crystal & symmetry & functional & remark & result \\
\hline
Al$_{3}$BN$_{2}$P$_{2}$ & P3m1, #156 & r2SCAN meta-GGA & - & lowest q = 0 optical phonon frequency ν$_{opt}$ (minus sign if imaginary) 98.14 cm⁻¹ \\
AlAsIn$_{2}$P$_{2}$ & I$\bar{4}$m2, #119 & DFT (PBEsol) & without LO-TO splitting & highest Γ-point phonon frequency 395 cm⁻¹ \\